{"formula": "α-AlF3(01-12) at the hexacoordinated surface site", "case": "reaction AlH* + F* + SiH4(g) → AlH2* + SiH3F(g) at a top Al atom (originally bonded to 6 F), 1.92 nm² cell", "xc": "HSE06-D3(BJ)//r2SCAN+rVV10", "remark": "not checked against measurements", "reaction energy for uptake of the ligand [eV]": 1.08}
{"formula": "GaN(0001) with 75 % F coverage relative to top-layer Ga", "case": "reaction Ga* + F* + H(Me2amd)(g) → Ga(Me2amd)* + HF(g) (Me2amd = N,N'-dimethylacetamidinate) at a top Ga atom (originally bonded to 3 N and 3 F), 1.40 nm² cell", "xc": "ωB97M-V//r2SCAN+rVV10", "remark": "not checked against measurements; the polar slab has an unscreened field", "reaction energy for uptake of the ligand [eV]": -2.09}
{"formula": "fluorinated monoclinic HfO2(-111), with 18.3 F per nm²", "case": "reaction Hf(CF3COO)* + F* + CF3COOH(g) → Hf(CF3COO)2* + HF(g) at a top Hf atom (originally bonded to 6 F; already out on the surface, 6.3 Å from its lattice site), in a rebuilt form of the surface, 1.31 nm² cell", "xc": "RPBE//r2SCAN+rVV10", "remark": "not checked against measurements; the surface has many rebuilt forms, and lower ones may exist; the surface is metastable, as it has a lower form", "reaction energy for uptake of the ligand [eV]": 0.36}
{"formula": "SnF4(001) slab", "case": "reaction Sn(NH3)* + NH3(g) → Sn(NH3)2* at a top Sn atom (originally bonded to 6 F), 1.65 nm² cell", "xc": "HSE06-D3(BJ)//r2SCAN+rVV10", "remark": "not checked against measurements", "reaction energy for uptake of the ligand [eV]": -1.11}
{"formula": "sixfold-coordinated site on GaF3(01-12)", "case": "reaction Ga(NMe2)2* + F* + Ga(NMe2)3(g) → Ga(NMe2)3* + GaF(NMe2)2(g) at a top Ga atom (originally bonded to 6 F), 2.01 nm² cell", "xc": "r2SCAN+rVV10", "remark": "not checked against measurements; a state may be metastable", "reaction energy for uptake of the ligand [eV]": -0.52}
{"formula": "MgCl2(10-14) slab", "case": "reaction Mg(dmae)* + Cl* + Hdmae(g) → Mg(dmae)2* + HCl(g) (dmae = 2-dimethylaminoethoxide) at a top Mg atom (originally bonded to 5 Cl), 1.56 nm² cell", "xc": "RPBE//r2SCAN+rVV10", "remark": "not checked against measurements", "reaction energy for uptake of the ligand [eV]": 0.38}
{"formula": "ZnF2(101) slab", "case": "reaction Zn(acac)* + F* + Hacac(g) → Zn(acac)2* + HF(g) at a top Zn atom (originally bonded to 5 F), 1.32 nm² cell", "xc": "rev-vdW-DF2//r2SCAN+rVV10", "remark": "not checked against measurements; a state may be metastable", "reaction energy for uptake of the ligand [eV]": -0.08}
{"formula": "bare (111) facet of bixbyite-structured Sc2O3", "case": "reaction Sc(hfac)2* + Hhfac(g) → Sc(hfac)3* + H* (on O) at a top Sc atom (originally bonded to 5 O), 1.67 nm² cell", "xc": "r2SCAN+rVV10", "remark": "not checked against measurements; a state may be metastable; crowded by its periodic images; the last uptake includes an O atom's return to its site", "reaction energy for uptake of the ligand [eV]": -2.06}